DFT results

crystal, space group, case, theory, remark, result, lab value
WMo₂S₂Se₄, Cm, "two-dimensional crystal, 1 layer", optB88-vdW, -, average electron effective mass 0.60 m_e, -
Si₅C₃Ge₂, C2, "neutral C vacancy defect (site 1 of 2), 30-atom cell", GGA-PBEsol, -, calculated energy separation between the highest filled and lowest empty states 0.000 eV, -
InGaAlAs₃, Imm2, "(010) face, 4.1 Å film", GGA-PBEsol, -, specific surface energy 0.56 J m⁻², -
HfSnS₄, P2/m, "two-dimensional crystal, 2 layers", PET-OMat-S+D3(BJ) (machine-learned potential), -, energy of cleavage 0.36 J m⁻², -
NaGaTe₂, I4/mcm, "(101) face, 10.4 Å film", PET-OMat-S (machine-learned potential), -, specific surface energy 0.28 J m⁻², -
Mg₄ZrSnO₈, P2/m, "Bi on the Mg site (site 2 of 2), 25% Bi", GGA-PBEsol, doubtful, total magnetic moment per cell 0.151 Bohr magnetons; maximum local spin moment 0.073 Bohr magnetons, -
CsNa2BO3, -, "(100) film, about 9 Å thick, with Se for the outermost O", PBE0@PBE, -, conduction band minimum below the vacuum level 1.16 eV, -
WMoSe₄, Pmma, -, LDA, -, directional harmonic mean hole mass ⟨1/mh*⟩⁻¹ 0.943 m_e, -
In2PAs, P3m1, "(11-20) surface, 6.3 Å film", GGA-PBEsol, -, conduction band minimum below the vacuum level 4.30 eV, -
SiO₂, I4/mcm, -, r2SCAN+D3(BJ), -, cell parameter a 5.601 Å; unit-cell parameter c 4.698 Å, -
CuAu-ordered AlGaN₂, P4̄m2, "Si on the N site, 1 in 16", LDA, -, cell parameter a 3.168 Å; unit-cell parameter c 4.480 Å; mean distance between the dopant and its 4 nearest neighbours 2.246 Å; ΔV_atom/V_atom 5.161 %, -
TaNbP₄, Cm, -, GGA-PBEsol, -, cell parameter a 8.822 Å; lattice parameter b 3.245 Å; unit-cell parameter c 7.479 Å; calculated density 7.062 g/cm3; mean nearest-neighbour (NN) spacing 2.446 Å; interaxial angle β in the conventional cell 119.1 deg, -
MoReS3Se, Pm, -, rev-vdW-DF2, -, "near-Fermi-level density of states (DOS, window half-width ≈ 0.4 eV) 0.422 states/eV per atom", -
InGaSbBi, R3m, "neutral In vacancy, 28-atom cell", GGA-PBEsol, -, "near-Fermi-level density of states (DOS, window half-width ≈ 0.4 eV) 0.307 states/eV per atom", -
Sn2SiGe3, P3m1, "neutral Sn interstitial, 24-atom cell, from the pure elements", GGA-PBEsol, -, E_form 2.33 eV, -
α-SnO, -, "two-dimensional crystal, 5 layers", PBE+D2, -, ionization potential 4.16 eV, "SnO (P4/nmm): ionisation energy = 4.65 eV (film, p-type, measured in air, photoelectron spectroscopy in air)"
In8P3As5, P2, -, GGA-PBEsol, -, calculated energy separation between the highest filled and lowest empty states 0.017 eV, -
1T-SnSe₂, -, "two-dimensional crystal, 4 layers", PBE+D3(BJ), -, calculated E_gap 0.55 eV, "bulk SnSe2 (trigonal, P-3m1): band gap = 0.97 eV (indirect)"
K5RbS6, Amm2, "neutral O interstitial, 36-atom cell", GGA-PBE, -, largest displacement magnitude among host-lattice atoms 0.345 Å, -
SnSi₃, Cmcm, "(001) face, 4.0 Å film, hydrogen-capped", HSE06@PBE, -, conduction band minimum below the vacuum level 2.68 eV, -
In₂CTe, R3m, "(112̄0) face, 3.9 Å film", LDA, -, conduction band minimum below the vacuum level 4.20 eV, -
BaNi₂Al₉, P6/mmm, -, GGA-PBEsol, -, "near-Fermi-level density of states (DOS, window half-width ≈ 0.4 eV) 0.349 states/eV per atom", -
AuBe, P2₁3, "(001) face, 7.0 Å film", GGA-PBEsol, -, "near-Fermi-level density of states (DOS, window half-width ≈ 0.2 eV) 0.308 states/eV per atom", -
SnGeO₄, P4̄2₁m, "(100) face, 9.2 Å film", PBE0@PBE, -, calculated E_gap 4.05 eV, -